According to r²SCAN, Pd substituting for Au (next to 6 Au and 6 Cu) in Au7Cu2 (P-31m) (1 in 21) (remark: doubtful) has a substitution energy of -0.42 eV.